Simulation summary

Calculations on the initial uptake of HfCl4 after the inhibitor 1,3-diisopropylimidazol-2-ylidene (100 Pa; a layer with a one-molecule gap in each cell wherever it stays) on pristine W(110) compared with an amorphous Si3N4 surface carrying 4.3 NH2 and 4.3 NH groups per nm² (p_precursor = 10 Pa) with transition-state theory on r2SCAN+rVV10 (no better than guessing on published processes) (remark: this method missed its lab check on sticking probabilities; first steps on ideal surfaces, not a film's selectivity; one patch of a glass that a learned potential made; the slab has a lower form; this approach missed its lab check on selectivity; uptake on Si3N4 may be too high; uptake on W(110) may be too high) yield a log10 uptake rate on W(110) minus log10 uptake rate on Si3N4 at 150 °C of 0.0, a log10 uptake rate on W(110) minus log10 uptake rate on Si3N4 at 250 °C of 0.0 and a log10 uptake rate on W(110) minus log10 uptake rate on Si3N4 at 350 °C of 0.0.